V3MoSi2Ge2 (space group Pmm2) by SCAN+rVV10 => density of states within about 0.2 eV of the Fermi level 0.602 states/eV per atom
YVB4 (space group P6/mmm) by HSE06 (remark: doubtful: it includes the strain energy of another functional's geometry) => energy of formation -0.7 eV/atom
Hf4Sn2Bi5Sb (space group Fmm2) by BEEF-vdW => volume 26 Å³/atom
WSn3S5Se3 (space group Pm) by HISS => calculated band gap 0.0 eV
orthorhombic ruthenium diboride, +1% biaxial strain in the (100) plane by vdW-DF3-opt1 => density of states within about 0.2 eV of the Fermi level 0.207 states/eV per atom, energy relative to the unstrained cell 3.481 meV/atom, mean in-plane stress, positive in tension 6.568 GPa
Ba3Se2Te (space group P-3m1) by PBEsol (remark: without LO-TO splitting) => top optical phonon 147 cm-1
ZnN6 (space group P2_1/c), -1% biaxial strain in the (001) plane by r2SCAN+D3(BJ) => longest distance from Zn to its first shell of neighbours 2.034 Å, strain normal to the (001) plane 1.116 %
Sn3SiGe4 (space group Amm2) by TM => energy of formation 0.1 eV/atom
Fr2K2OCl2 (space group I4/mmm) by PBEsol => lowest optical phonon at the zone centre (negative if imaginary) 27.51 cm⁻¹
AgCuMgSnTe4 (space group I-4), -2% uniaxial strain along [001] by B3PW91 => calculated band gap 1.1 eV
ZnMg3SeTe3 (space group Pmm2) by PBEsol => calculated band gap 1.5 eV
Sb5AlN3P3 (space group P3m1) by r2SCAN (remark: without LO-TO splitting) => top optical phonon 651 cm-1
Rb2Na2Mg3ZnAs4 (space group Fmm2) by vdW-DF2 (remark: doubtful: the gap is so narrow that the bands may be inverted) => hole mass (harmonic mean over directions) 0.570 m_e
TiPtZn (space group Cmcm) by HSE03 => calculated band gap 0.0 eV
Mo2Pd5Ir (space group Amm2) by r2SCAN => lowest optical phonon at the zone centre (negative if imaginary) 69.42 cm⁻¹
LaMoGeN (space group P4/nmm) by PBEsol => volume 17 Å³/atom
Bi2In2S (space group R-3m) by vdW-DF2 => volume 33 Å³/atom
MgYPdAg (space group F-43m) by PBEsol (remark: without LO-TO splitting) => top optical phonon 222 cm-1
GeBi2Te4 (space group R-3m), -3.6% uniaxial strain along [1-100] by r2SCAN+SOC (remark: doubtful: the gap is so narrow that the bands may be crossed or inverted) => calculated smallest direct gap 0.015 eV; vs experimental value: unstrained GeBi2Te4 (R-3m): band gap 0.18 eV
WCuAl (space group P4/nmm) by BEEF-vdW => volume 15 Å³/atom
PdMn7 (space group Fm-3m) by HISS => net moment 3.9 μB/atom
BaPtAl2 (space group R3m) by HSEsol => density of states within about 0.2 eV of the Fermi level 0.637 states/eV per atom, mean Fermi velocity 3.876 10⁵ m/s
NaBiSeTe (space group R3m) by PET-MAD-S 1.6+D3(BJ) (machine-learned potential) => lowest optical phonon at the zone centre (negative if imaginary) 68.07 cm⁻¹
CaSiO3 (calcium metasilicate) (space group Cmcm) by PBEsol (remark: without LO-TO splitting) => top optical phonon 778 cm-1
Ba4N2HBr (space group R-3m), +0.75% biaxial strain in the (0001) plane by PBEsol => calculated band gap 1.0 eV
Ca3ZnO4 (space group Cmmm) by PBEsol+U => volume 12 Å³/atom
ScBiO2I2 (space group P4mm) by r2SCAN+D3(BJ) => lowest optical phonon at the zone centre (negative if imaginary) 24.87 cm⁻¹
CaVZnF6 (space group P312), on the lattice of SrVZnF6 by TASK => net moment 0.3 μB/atom
AuAgIn (space group F-43m) by PET-OMat-S (machine-learned potential) => volume 23 Å³/atom
AsF4 (space group P1) by HSE06+D3(BJ) => lowest optical phonon at the zone centre (negative if imaginary) 42.43 cm⁻¹
Pb2SbAsO4I2 (space group Amm2) by MACE-MPA-0+D3(BJ) (machine-learned potential) => volume 21 Å³/atom
Hf3SiO8 (space group I-42m), on the lattice of Hf3GeO8 by PBEsol => calculated band gap 4.5 eV